DFT-PBEsol predicts that Cd6Te5Se in I222 has an average distance d_avg from Se to the 4 nearest atoms of 2.685 Å.

DFT (LDA) predicts that Co6BSiGe in No. 174 has an E_form of -0.32 eV atom⁻¹.

In experiments on PdS (P42/m), the band gap is 1.6 eV. DFT-HSE06 gives vysotskite (palladium sulfide) in No. 84 a calculated bandgap energy of 0.85 eV.

DFT-PBEsol predicts that the point defect Cd_In in SnInAg in No. 216 (1-in-8 replacement) (remark: doubtful) has a DOS within ~0.4 eV of EF of 0.380 states/eV per atom.

optB88-vdW gives the neutral point defect V_Ga in GaPtBa in No. 198 (24-site supercell, all Δμ = 0 relative to the elemental phases) (remark: doubtful: it includes the strain energy of another functional's geometry) a formation energy E_f of 1.41 eV.

AK13 gives the neutral point defect Li_i in SnMg4SiO8 in No. 156 (42-atom supercell) a calculated width of the largest electronic gap close to EF of 4.072 eV and a calculated energy gap between occupied and unoccupied states of 0.000 eV.

PET-MAD-S 1.6 (machine-learned potential) gives the (101) facet of MoTa8 in No. 139 (12.3 Å thick layer) a surface energy per unit area of 2.93 J m-2.

BEEF-vdW predicts that the (10-10) facet of Al6FeSi2 in No. 189 (5.8 Å thick layer) has a magnetization M of 0.10 μ_B/atom.

DFT (LDA) gives Al6As5P in No. 8 an E_form of -0.52 eV atom⁻¹.

r2SCAN+SOC gives the point defect Se_P in SnZn2SiP4 in No. 82 (1-in-16 replacement) (remark: doubtful: it includes the strain energy of another functional's geometry) an energy of substitution of 0.73 eV.

DFT-PBEsol predicts that GaIrYLa in No. 38 has a vt (polycrystal) of 1.596 km s⁻¹ and a θD from the mean sound velocity of 187.6 K.

DFT-r2SCAN gives the (010) facet of InBa in No. 63 (12.4 Å thick layer) a vacuum work function of 2.06 eV.

PET-OMat-S+D3(BJ) (machine-learned potential) gives Zn4As5P3 in No. 1 a shear modulus (VRH average) of 36.20 GPa, a Young's modulus E in the Hill approximation of 91.25 GPa, a largest normal-mode wavenumber at the simulation cell's Brillouin-zone center of 377.9 1/cm, a mixing enthalpy with respect to Pna21 ZnP2 and Pna21 ZnAs2 of 19.43 meV atom⁻¹, a Poisson's ratio (Hill) of 0.260 and a polycrystalline longitudinal elastic wave velocity vl of 4.929 km s⁻¹.

HISS gives the (11-20) facet of Cu2ScYO4 in No. 164 (5.0 Å thick layer) an electron affinity χ of 1.44 eV.

DFT-r2SCAN predicts that the point defect Ga_Al in AlPt3 in No. 127 (1-in-8 replacement) has an energy of substitution of 1.02 eV.

HSEsol gives Ni2Co3Rh in No. 6 a calculated bandgap energy of 0.00 eV.

DFT-PBEsol gives RuFeK2S6 in No. 160 a shear modulus (VRH average) of 15.37 GPa, a Young's modulus E in the Hill approximation of 39.94 GPa, a largest normal-mode wavenumber at the simulation cell's Brillouin-zone center of 418.6 1/cm, a mixing enthalpy with respect to R-3m KRuS3 and R-3m KFeS3 of 1.314 meV atom⁻¹, a Poisson's ratio (Hill) of 0.299 and a polycrystalline longitudinal elastic wave velocity vl of 4.027 km s⁻¹.

vdW-DF2 predicts that the (100) facet of Rb5Cl4I in No. 12 (6.8 Å thick layer) has an ionisation energy of 5.21 eV.

SOGGA predicts that the neutral point defect Ti_Y in TiYMg6 in No. 123 (32-site supercell, all Δμ = 0 relative to the elemental phases) (remark: doubtful: it includes the strain energy of another functional's geometry) has a formation energy E_f of 1.08 eV.

rVV10 gives Mo2TiS6 in No. 8 a DOS within ~0.2 eV of EF of 0.433 states/eV per atom.

MACE-MPA-0 (machine-learned potential) gives Bi2C3N6 in R-3c an E_form of 0.10 eV atom⁻¹.

PET-OMat-S (machine-learned potential) predicts that Ni3Nb in No. 194 has a lowest optical phonon frequency at Γ (imaginary shown as negative) of 123.4 1/cm.

DFT-r2SCAN predicts that the point defect Zn_Cu (next to 3 Au, 5 In and 6 Ni) in In4Cu2AuNi5 in No. 156 (1-in-6 replacement) has an energy of substitution of -0.19 eV.

DFT-HSE06 gives the point defect Co_Ru in AuRu2La5 in No. 69 (1-in-8 replacement) a DOS within ~0.4 eV of EF of 0.767 states/eV per atom.